Chevrel-phase LiMo6Se8, [1-100] axis strained uniaxially by +1% by PBEsol -> mean atomic volume 19.7 Å³ per atom